{"compound": "isolated Ne⁰–Ge⁰ atom pair", "system": "lowest electronic state found, unrestricted calculation", "method": "scalar-relativistic r2SCAN", "⟨S**2⟩ at r = 1.6 Å": 2.01, "⟨S**2⟩ at r = 1.8 Å": 2.01, "⟨S**2⟩ at r = 2 Å": 2.01, "⟨S**2⟩ at r = 2.2 Å": 2.01, "⟨S**2⟩ at r = 2.4 Å": 2.01, "⟨S**2⟩ at r = 2.6 Å": 2.00}